{"compound": "CuInGeS4", "space_group": "No. 82", "system": "+2.4% biaxial strain in the (001) plane", "method": "GGA-PBEsol", "CBM effective mass [m₀]": 0.18}
{"compound": "Cu3In2AlO6", "space_group": "No. 12", "system": "+2% biaxial strain in the (001) plane", "method": "GGA-PBE", "CBM effective mass [m₀]": 0.50}